Compound  Symmetry  Functional  Weighted hole mobility μ(m*$_{DOS}$/m$_{e}$)^(3/2) [cm²/Vs]  μ$_{p}$ in the basal plane of a uniaxial (tetragonal, trigonal or hexagonal) crystal [cm²/Vs]
BeTe  P63mc  PBEsol, with HSE06's band energies  170  750